Simulation summary

At the DFT (r2SCAN) level, Sc₄PSe₃ in Cmmm shows a bandwidth of hyperbolic dispersion of 0.00 eV, a metric chroma (C*) of 12, a CIE L* of 51, a colour coordinate a* of 12, a b* of -2 and a minimum plasma frequency over polarization directions of 3.26 eV.
At the r²SCAN+rVV10 level, Ti₃W₂ in P4₂/mnm shows a bandwidth of hyperbolic dispersion of 0.00 eV, a metric chroma (C*) of 3, a CIE L* of 81, a colour coordinate a* of 3, a b* of 2 and a minimum plasma frequency over polarization directions of 1.76 eV.
At the DFT (r2SCAN) level, CaCu₂Ga₃ in P6/mmm shows a bandwidth of hyperbolic dispersion of 0.00 eV, a metric chroma (C*) of 10, a CIE L* of 81.1, a colour coordinate a* of 9, a b* of 4 and a minimum plasma frequency over polarization directions of 6.10 eV.
At the DFT (r2SCAN) level, Cr3Si-type triniobium aluminide shows a bandwidth of hyperbolic dispersion of 0.00 eV, a metric chroma (C*) of 5, a CIE L* of 81, a colour coordinate a* of 1, a b* of 4 and a minimum plasma frequency over polarization directions of 4.37 eV.